Calculated properties

yttrium(III) selenide (Fddd) by a fit to the RPA's screening (on r2SCAN's bands) -> range-separation parameter μ 1.20 Å⁻¹
Al10Rh3Co (P6_3/mmc), neutral cobalt monovacancy, Co-rich limit by r2SCAN meta-GGA -> E_f 1.7 eV
Sn3BaS4 (Cm) by r2SCAN+rVV10 -> net spin moment 0.0 Bohr magnetons per atom
K2ThF6 (P-62m) by r2SCAN+rVV10 -> single-particle level of the hole polaron measured from the VBM 4.49 eV, hole self-trapping energy 1.765 eV
(10-1) LaAsO3 surface (P2_1/m) by the study of adsorption in HSE06 (starting from r2SCAN's structures) -> adsorption energy E_ads of OH calculated with the HSE06 hybrid functional 1.43 eV
Ni3Na2O5 (C2/m) by r2SCAN+U -> formation energy per atom -1.3 eV atom⁻¹
(101) Ta5Ge2As surface (I4/mcm) by r2SCAN meta-GGA -> E_vac − E_F 4.3 eV
Mn3NiMgO8 (P6_3mc) by r2SCAN+U -> bulk modulus 166 GPa
Al2GeTe (I-42d) by evGW0 from r2SCAN -> minimum vertical QP gap in eigenvalue-only self-consistent GW with fixed W (evGW0) 1.93 eV
yttrium hexaboride (Pm-3m), face: (1 0 0) by r2SCAN+rVV10 -> surface energy of the most stable (100) termination 2.34 J/m2, (100) work function for the energetically most favorable termination 4.51 eV
(11-24) ZnKAs surface (P6_3/mmc) by r2SCAN+rVV10 -> E_surf 0.6 J/m2
Zr3Ca5F22 (P2_12_12) by HSE06 hybrid DFT -> computed band gap 7.8 eV
MgNa2Br4 (Cmmm) by r2SCAN+rVV10 -> V/N 28 Å³ per atom
K2Sn2Se5 (C2/c) by HSE06 hybrid DFT -> computed smallest valence-to-conduction band separation at the same k-point 1.84 eV, computed band-gap energy (incl. SOC) 1.68 eV
CdZr4C3 (P6_3/mmc) by r2SCAN meta-GGA -> formation energy per atom -0.8 eV atom⁻¹
MgTiN2 (R-3m), C on N's site by the study of a defect (r2SCAN, against HSE06's band edges) -> formation energy of the defect with the Fermi level at mid-gap, under growth conditions that favour it 1.62 eV